a single Mn adatom on Ag(100) | r2SCAN+rVV10 | distance to the nearest Ag atom (at the easiest hop's saddle) 2.60 Å | height above the clean surface's outermost atom (at the easiest hop's saddle) 2.07 Å | Bader charge (at the easiest hop's saddle) 0.51 e | magnitude of its Hirshfeld spin moment (at the easiest hop's saddle) 5.19 μB